{"formula": "B3NP2", "sg": "Imm2", "case": "-1.5% uniaxial strain along [010]", "xc": "LDA", "average volume per atom [Å³ per atom]": 9.3}
{"formula": "NaLuRuH6", "sg": "F-43m", "xc": "r²SCAN", "crystal density [g/cc]": 6.211, "mean NN distance [angstrom]": 1.857, "lattice parameter a [angstrom]": 6.884, "mean distance d_avg of the 12 nearest atoms from the Lu site [angstrom]": 2.434}
{"formula": "Ta3Ru4Al", "sg": "Cmmm", "xc": "SevenNet-0 (machine-learned potential)", "remark": "without LO-TO splitting", "ω_max(Γ) [cm-1]": 268}
{"formula": "PbCdSe2", "sg": "R3m", "xc": "r²SCAN", "average volume per atom [Å³ per atom]": 33.5}